Calculated properties

LDA predicts that a sheet of Ti2S2TeSe (remark: doubtful) has an electronic density of states near the Fermi level (within about 0.4 eV) of 0.505 states/eV per atom.